Within r2SCAN meta-GGA, Cd2Sc (P6/mmm) is found to have a N(E) within ~0.2 eV of EF of 0.755 states/eV per atom, a mean Fermi speed of 4.882 10⁵ m/s, a direction-averaged Drude plasma frequency of 5.359 eV, an intraband plasma energy for polarisation parallel to the basal plane of 4.519 eV, a Drude plasma frequency for light polarized along c of 6.731 eV and a mean ρ0 × λ over crystal directions of 10.43 10⁻¹⁶ Ω m².